Q: What does PBEsol give for rhombohedral BaTl2MoWO8 (#160) (remark: doubtful: the cell and its end members may not have kept one structure)?
A: The E_mix (ref. BaTl2Mo2O8 and BaTl2W2O8, both R-3m) is 0.094 meV per atom.